First-principles data

With r2SCAN+rVV10, we obtain for ordered YSb0.8As0.2 (space group I4/mmm) a 4d orbital population per Y atom (occupied states) of 2.0, a 5s orbital population per Sb atom (occupied states) of 1.5, an E_F-referenced center of mass of the occupied Sb 5s partial DOS of -9.10 eV, a 5p orbital population per Sb atom (occupied states) of 3.9, an E_F-referenced center of mass of the occupied Sb 5p partial DOS of -2.24 eV and a 4s orbital population per As atom (occupied states) of 1.6.